First-principles data

ReMoNb₂S₈ (P3m1)
functional: HSEsol
largest local spin magnetic moment μ_spin: 0.329 μ_B

MgCoMn₂ (F4̄3m)
functional: HSE06
remark: not the ground state
largest local spin magnetic moment μ_spin: 3.933 μ_B

wolframite-type MoMnO₄ (P2/c), -2.25% biaxial strain in the (001) plane, other dimensions held
functional: PBEsol
largest local spin magnetic moment μ_spin: 3.991 μ_B
elastic strain energy: 10.38 meV per atom
average of the two in-plane principal stresses (tension taken as positive): -6.621 GPa

BiOsCa₂O₆ (R3̄), -3% biaxial strain in the (0001) plane, other dimensions held
functional: HSE06
largest local spin magnetic moment μ_spin: 2.228 μ_B
median energy of optical excitations: 7.034 eV
elastic strain energy: 32.97 meV per atom
average of the two in-plane principal stresses (tension taken as positive): -13.31 GPa